Within SevenNet-0 (machine-learned potential), the (11-20) face of Zr2Ni3CuGa2 [P3m1] (6.1 Å film) is found to have a surface energy of 1.43 J/m2.
Within PET-MAD-S 1.6 (machine-learned potential), In2GaPSb2 [I-4m2] is found to have a volume of 29.7 Å³/atom.
Within HSE12s, the (010) face of Zr2ZnAl [Amm2] (5.0 Å film) is found to have a work function of 3.28 eV.
PtCoGe [P3m1] was studied in r2SCAN (remark: doubtful: it relaxed to a cell whose proportions differ from the given one's by over 8%), where its density of states within about 0.2 eV of the Fermi level equals 0.467 states/eV per atom, its spin polarisation near the Fermi level equals -37.27 %, its shear modulus (Hill average) equals 38.89 GPa, its Young's modulus (Hill average) equals 107.4 GPa, its elastic constant C11 equals 267.9 GPa and its elastic constant C12 equals 157.6 GPa.